DFT results

Within transition-state theory on rev-vdW-DF2//r2SCAN+rVV10, the reaction BH2* → BH* + H* (decomposition of an adsorbed fragment; the group's H moves to a surface C atom that is two bonds from its site) at two neighbouring top atoms (C-BH2 and bare C) on otherwise H-covered diamond(111) (0.88 nm² cell) (remark: r2SCAN+rVV10 missed its lab check on barriers) is found to have a log10 of the rate constant of crossing the barrier in s⁻¹ (700 °C) of 8.7, a log10 of the rate constant of crossing the barrier in s⁻¹ (900 °C) of 9.3 and a log10 of the rate constant of crossing the barrier in s⁻¹ (1100 °C) of 9.8.
Within transition-state theory on RPBE//r2SCAN+rVV10, the reaction O-Sn(NMe2)3* + O3 → O-Sn(NMe2)2(NMeCH2-OOOH)* (oxidant's insertion; following O-H* + Sn(NMe2)4 → O-Sn(NMe2)3* + HNMe2; the grafted Sn is bonded to one O and one OH of the surface) on hydroxylated rutile-SnO2(110) carrying 4.7 terminal OH nm⁻² and 4.7 bridging OH nm⁻² (1.29 nm² cell) (remark: not checked against measurements; one determinant describes ozone poorly; sensitive to the slab's thickness; the starting surface has a lower form) is found to have a log10 of the rate constant of crossing the barrier in s⁻¹ (from an intermediate, 100 °C) of 4.3, a log10 of the rate constant of crossing the barrier in s⁻¹ (from an intermediate, 200 °C) of 5.8, a log10 of the rate constant of crossing the barrier in s⁻¹ (from an intermediate, 300 °C) of 6.8 and a log10 of the rate constant of crossing the barrier in s⁻¹ (from an intermediate, 400 °C) of 7.5.
The reaction Al-N-H* + SiH2Cl2 → Al-N-SiH2Cl* + HCl (next cycle's ligand exchange; following N-H* + AlMe3 → N-AlMe2* + CH4 and then N-AlMe2* + NH3 → N-AlMe(NH2)* + CH4 and then N-AlMe(NH2)* + NH3 → N-Al(NH2)2* + CH4; the grafted Al is bonded to one N and two NH2 of the surface) on β-Si3N4(0001) with respective NH2 and NH surface densities of 6.0 and 6.0 nm⁻² (1.50 nm² cell) was studied in transition-state theory on RPBE//r2SCAN+rVV10 (remark: r2SCAN+rVV10 missed its lab check on barriers; the products lie above the transition state), where its log10 of the rate constant of crossing the barrier in s⁻¹ (from the adsorbed state, 100 °C) equals 6.6, its log10 of the rate constant of crossing the barrier in s⁻¹ (from the adsorbed state, 200 °C) equals 7.8, its log10 of the rate constant of crossing the barrier in s⁻¹ (from the adsorbed state, 300 °C) equals 8.5 and its log10 of the rate constant of crossing the barrier in s⁻¹ (from the adsorbed state, 400 °C) equals 9.0.
Within transition-state theory on rev-vdW-DF2//r2SCAN+rVV10, the etch step (*O)3Si(NH2) + HF(g) + H2O(g) → (*O)3SiF + H2O(g) + NH3(g) (HF replacing NH2, with H2O as the proton's relay) on (101) face of α-cristobalite SiO2 carrying 4.9 NH2 per nm² (1.63 nm² cell) (remark: r2SCAN+rVV10 missed its lab check on barriers; the surface is metastable, as it has a lower form) is found to have a log10 of the rate constant of crossing the barrier in s⁻¹ (from the adsorbed state, 25 °C) of -0.5, a log10 of the rate constant of crossing the barrier in s⁻¹ (from the adsorbed state, 250 °C) of 4.8 and a log10 of the rate constant of crossing the barrier in s⁻¹ (from the adsorbed state, 600 °C) of 7.5.
The reaction SiH2Cl* → SiH2* + Cl* (decomposition of an adsorbed fragment; the group's Cl moves to a surface Si atom that is three or more bonds from its site, and its Si atom bonds to a surface Si atom that is two bonds from its site) at the two atoms of one dimer (Si-SiH2Cl and Si-Cl) on otherwise clean Si(001) 2×1 surface with one Ge atom in the nearest equivalent outermost-layer site not bonded to the site (2.36 nm² cell) was studied in transition-state theory on r2SCAN+rVV10 (remark: this method missed its lab check on barriers; a state with two lone dangling bonds may have a lower, spin-polarized form; the reference surface relaxed to a lower form), where its log10 of the rate constant of crossing the barrier in s⁻¹ (400 °C) equals 7.8, its log10 of the rate constant of crossing the barrier in s⁻¹ (600 °C) equals 8.8, its log10 of the rate constant of crossing the barrier in s⁻¹ (800 °C) equals 9.4 and its log10 of the rate constant of crossing the barrier in s⁻¹ (1000 °C) equals 9.8.
Within transition-state theory on ωB97M-V//r2SCAN+rVV10, the reaction SiH3* → SiH2* + H* (further dissociation; following SiH3(NiPr2) → SiH3* + NiPr2*; the grafted Si is bonded to one O of the surface) on bare (101) surface of anatase TiO2 (1.16 nm² cell) (remark: not checked against measurements) is found to have a log10 of the rate constant of crossing the barrier in s⁻¹ (100 °C) of 0.6, a log10 of the rate constant of crossing the barrier in s⁻¹ (200 °C) of 3.1, a log10 of the rate constant of crossing the barrier in s⁻¹ (300 °C) of 4.7 and a log10 of the rate constant of crossing the barrier in s⁻¹ (400 °C) of 5.8.
The reaction SiH2(g) + Cl* → SiH2Cl* (insertion in a surface bond) at a surface Sn atom next to Ge on Cl-covered Ge(001)-2×1 (2.56 nm² cell) was studied in transition-state theory on r2SCAN+rVV10 (remark: not checked against measurements; a lower path may exist), where its log10 of the rate constant of crossing the barrier in s⁻¹ (from the adsorbed state, 300 °C) equals 10.3, its log10 of the rate constant of crossing the barrier in s⁻¹ (from the adsorbed state, 400 °C) equals 10.6 and its log10 of the rate constant of crossing the barrier in s⁻¹ (from the adsorbed state, 500 °C) equals 10.8.
Within transition-state theory on r2SCAN+rVV10, the reaction CoCp(CO)2 → Co(C5H5)(CO)* + CO* (dissociative adsorption) on clean Nb(110) (1.23 nm² cell) (remark: this method missed its lab check on barriers; a higher saddle may lie on the way) is found to have a log10 of the rate constant of crossing the barrier in s⁻¹ (from the adsorbed state, 100 °C) of 4.8, a log10 of the rate constant of crossing the barrier in s⁻¹ (from the adsorbed state, 200 °C) of 6.6, a log10 of the rate constant of crossing the barrier in s⁻¹ (from the adsorbed state, 300 °C) of 7.7 and a log10 of the rate constant of crossing the barrier in s⁻¹ (from the adsorbed state, 400 °C) of 8.5.